DFT results

According to harmonic transition-state theory on r2SCAN+rVV10//rev-vdW-DF2, the elementary step CH$_3$N* → CH$_2$N* + H* at the Co/Si-terminated (110) surface of CoSi$_2$ (remark: the same calculation in rev-vdW-DF2 missed its lab check on barriers) has a decadic logarithm of the forward rate coefficient in s⁻¹ at 200 °C of -0.1, a decadic logarithm of the forward rate coefficient in s⁻¹ at 300 °C of 2.0, a decadic logarithm of the forward rate coefficient in s⁻¹ at 400 °C of 3.5 and a log10 of the site-normalized backward rate constant in s⁻¹ at unit coverages, 300 °C of 7.6.

According to harmonic transition-state theory on RPBE//rev-vdW-DF2, the reaction MoH2(Cp)* → MoH2* + (Cp)* on Mo/Si-terminated tetragonal MoSi2(110) has a decadic logarithm of the forward rate coefficient in s⁻¹ at 200 °C of -7.2, a decadic logarithm of the forward rate coefficient in s⁻¹ at 300 °C of -3.5, a decadic logarithm of the forward rate coefficient in s⁻¹ at 400 °C of -0.8 and a log10 of the site-normalized backward rate constant in s⁻¹ at unit coverages, 300 °C of 11.0.

According to harmonic transition-state theory on optB88-vdW//rev-vdW-DF2, the Langmuir–Hinshelwood step MoOCl$_4$* + Al* → MoOCl$_3$* + AlCl* on the (110) surface of Mo precovered with 14.3 Al per nm² (periodic surface cell of 1.12 square nanometres) (remark: the same calculation in rev-vdW-DF2 missed its lab check on clean surfaces' barriers; it may split as it lands; only an estimate, as no saddle converged; may be too fast, as any rise to the separated fragments isn't counted) has a log10 of the forward rate coefficient in s⁻¹ per surface site at 200 °C, for unit coverages of the reactants of 6.0, a log10 of the forward rate coefficient in s⁻¹ per surface site at 300 °C, for unit coverages of the reactants of 7.3 and a log10 of the forward rate coefficient in s⁻¹ per surface site at 400 °C, for unit coverages of the reactants of 8.2.

According to harmonic transition-state theory on optB88-vdW//rev-vdW-DF2, the reaction Ru(C6H6)(chd)* → Ru(C6H6)* + chd* on Ru(10-15) precovered with 5.9 NH per nm² (1.69 nm² cell, chd: 1,3-cyclohexadiene) (remark: the same calculation in rev-vdW-DF2 missed its lab check on clean surfaces' barriers; the layer rearranges into a higher form than its reference, and a lower one may exist; the barrier may be far too high, as the path may not begin at the reactant's lowest pose; the search may have missed a lower arrangement of the layer; DFT didn't follow the whole path; may be too fast, as any rise to the separated fragments isn't counted) has a decadic logarithm of the forward rate coefficient in s⁻¹ at 200 °C of 1.5, a decadic logarithm of the forward rate coefficient in s⁻¹ at 300 °C of 3.4 and a decadic logarithm of the forward rate coefficient in s⁻¹ at 400 °C of 4.8.